First-principles data

melt-quenched amorphous Hf17.6Zr13.2La3O66.2 was studied in r2SCAN with HSE06's shift (remark: a learned potential made the glass), where its calculated Tauc gap equals 5.18 eV and its n at 633 nm equals 2.130.
Within r2SCAN meta-GGA, amorphous Hf56Ta36Sc8 oxide (remark: a learned potential made the glass) is found to have an ε(0) of 19.7.
melt-quenched amorphous Hf15Si10.5Al9.4O65.1 was studied in r2SCAN with HSE06's shift (remark: a learned potential made the glass), where its calculated Tauc gap equals 5.85 eV and its n at 633 nm equals 1.797.
melt-quenched amorphous Zn28.9Ga8.9Ge6.7O55.6 was studied in r2SCAN+rVV10 (remark: a learned potential made the glass), where its mass density (ρ) equals 5.298 g/cm^3, its modulus of elasticity equals 91.3 GPa, its average cation coordination equals 4.30, its average bond length equals 1.936 Å and its ΔE_form equals -1.71 eV/atom.
Within r2SCAN with HSE06's shift, amorphous Si25Se75 (remark: a learned potential made the glass; this method failed a lab check: Tauc gap, between like materials) is found to have a calculated Tauc gap of 2.04 eV.
melt-quenched amorphous germanium-antimony-selenium (9 at.% Ge, 10 at.% Sb and 81 at.% Se) was studied in r2SCAN meta-GGA (remark: a learned potential made the glass), where its ε(0) equals 11.3.
melt-quenched amorphous Hf19.7Ti6.9Si3.3Ta3O67.2 was studied in r2SCAN with HSE06's shift (remark: a learned potential made the glass), where its calculated Tauc gap equals 4.31 eV and its n at 633 nm equals 2.099.
Within r2SCAN+rVV10, melt-quenched amorphous germanium-arsenic-antimony-selenium (9 at.% Ge, 5 at.% As, 5 at.% Sb and 81 at.% Se) (remark: a learned potential made the glass) is found to have a mass density (ρ) of 4.364 g/cm^3, a modulus of elasticity of 14.0 GPa, a mean coordination of 2.29, an average bond length of 2.413 Å and a ΔE_form of -0.0406 eV/atom.
Within r2SCAN meta-GGA, amorphous Ni75Ta25 (remark: a learned potential made the glass) is found to have a mass density (ρ) of 12.01 g/cm^3, a mean coordination of 12.1, an average bond length of 2.584 Å and a ΔE_form of -0.141 eV/atom.
Within r2SCAN+rVV10, melt-quenched amorphous boron-carbon (74 at.% B and 26 at.% C, mass density 2.656 g cm⁻³) (remark: a learned potential made the glass) is found to have a modulus of elasticity of 443 GPa, a mean coordination of 5.23, an average bond length of 1.708 Å, a ΔE_form of 0.272 eV/atom and a pressure of 7.6 GPa.
melt-quenched amorphous Al21.1B13.3Si4.7O60.9 was studied in r2SCAN+rVV10 (remark: a learned potential made the glass), where its mass density (ρ) equals 2.641 g/cm^3, its modulus of elasticity equals 95.0 GPa, its average cation coordination equals 3.97, its average bond length equals 1.675 Å and its ΔE_form equals -2.93 eV/atom.
Within r2SCAN with HSE06's shift, melt-quenched amorphous Al18.4Ta6.4Ti6Si4.6O64.7 (remark: a learned potential made the glass) is found to have a calculated Tauc gap of 4.37 eV and a n at 633 nm of 1.877.